DFT results

DFT-HSE06 run on MnCoSi (space group P63/mmc) finished: calculated band-gap energy = 0.00 eV
r²SCAN+rVV10 run on Ni2SnTe2, nanosheet, bilayer, 180° twist, Te on top of Sn finished: calculated band-gap energy = 0.00 eV
DFT-HSE06 run on Pd2B (space group I4/mcm) finished: calculated band-gap energy = 0.00 eV
r²SCAN+D3(BJ) run on C2CuN3 (space group Cmcm, #63) finished: calculated band-gap energy = 2.32 eV
DD-r²SCANH run on BaHMgSb (space group P4/nmm, #129) finished: calculated band-gap energy = 1.70 eV
DFT-HSE06 run on Sr2Y2O4IBr (space group P4mm), 1 + 1 superlattice finished: calculated band-gap energy = 3.91 eV
DFT-HSE06 run on ordered GeHf0.5Zr0.5O3 (space group Pc, #7), (2+2) SL finished: calculated band-gap energy = 4.71 eV
HSE06+D3 run on BrClI2Ti (space group Cmmm, #65), (2+2) SL finished: calculated band-gap energy = 1.38 eV